* MgRh$_2$In [Cmcm]: DFT-PBEsol (remark: doubtful: the cell and its end members may not have kept one structure) enthalpy of mixing ΔH$_{mix}$ from the P63/mmc end members Rh$_3$In and Mg$_3$In -387.8 meV atom⁻¹
* NaNi2In2 [P-1]: r2SCAN+rVV10 density of states within about 0.4 eV of the Fermi energy 0.565 states/eV per atom
* Pt2BiSe3 [R-3m], neutral Bi vacancy, 48-atom cell: rVV10 density of states within about 0.4 eV of the Fermi energy 0.443 states/eV per atom
* CsRbH2 [P4/mmm], K substituting for Cs, 1 in 8: HSE06@PBE calculated width of the largest electronic gap close to E$_F$ 3.175 eV, calculated HOMO-LUMO energy gap ΔE$_{HL}$ 3.175 eV
* TiRu$_6$Al$_5$ [C2/m]: DFT-r2SCAN density of states within about 0.4 eV of the Fermi energy 0.720 states/eV per atom
* CaPt$_4$Ge$_2$ [P4$_2$/mnm], (001)-oriented surface, film thickness 5.9 Å: DFT-HSE06 electron work function 4.4 eV
* B2 CoSi, $\mathrm{In_{Co}}$ defect, substitution level 1/16: DFT-PBEsol substitution energy 5.3 eV
* Pb$_2$CN$_2$BrCl [Cm]: DFT-PBEsol heat of formation -0.5 eV per atom